DFT results

Pb2S4SeZn3 (space group R3m) was studied in DFT-r2SCAN, where its hole mass (harmonic mean over directions) equals 0.415 m_e.
PbHgTe2 (space group P3m1) was studied in DFT (LDA), where its volume equals 38.3 Å³/atom.
O4SZn2 (space group P2/c) was studied in PBE0@PBE, where its theoretical smallest direct gap equals 4.985 eV.
Within WC, Co7IrSi4 (space group Pmm2) is found to have a density of states within about 0.4 eV of the Fermi level of 0.964 states/eV per atom, a spin polarisation near the Fermi level of -3.55 % and a largest spin moment on one atom of 0.194 μB.
CoPd (space group P-6m2) (-1.5% uniaxial strain along [0001]) was studied in MACE-MPA-0 (machine-learned potential) (remark: without LO-TO splitting), where its highest zone-center phonon equals 240 cm-1.
Within DFT-PBEsol, O9Pb3Ti2Zr (space group Pmm2) (+1% biaxial strain in the (001) plane, other dimensions held) (remark: doubtful) is found to have an electron effective mass of 1.10 m_e.
SnGeSi (space group P3m1) (-1% uniaxial strain along [11-20]) was studied in PET-OMAD-S (machine-learned potential), where its energy relative to the unstrained cell equals 0.689 meV/atom and its uniaxial stress, positive in tension equals -0.858 GPa.
CaO6SrZr2 (space group P4/mmm) was studied in DFT (LDA), where its lowest optical phonon at the zone centre (negative if imaginary) equals -170.4 cm⁻¹.